DFT results

DFT-r2SCAN predicts that Sr substituting for Cs in Cs2Hg3I8 (space group P1) (1 in 4) (remark: doubtful) has an energy of substitution of -0.33 eV.